Computed values

formula  symmetry  case  method  remark  isotropic hyperfine coupling constant of ¹⁰⁷Ag [MHz]  silver-107 anisotropic hyperfine interaction parameter b (with A∥ = a + 2b) [MHz]
wurtzite ZnO  P63mc  Ag on Zn's site next to interstitial H, charge +1, spin 1/2, about Cs symmetry, nucleus: Ag with 3 O at 2.02 to 2.17 Å and 1 H at 2.05 Å, part of the defect and with the most spin  DD-PBE0 on HSE06 geometries  transition-metal guests' couplings missed their lab check; sensitive to the k-mesh; the orbital term is left out, and may be large  9.61  25.1